Calculated properties

ordered Hf0.5Ti0.5C (space group Pmmn, orthorhombic) / r²SCAN+SOC / volume per atom: 11 Å³ per atom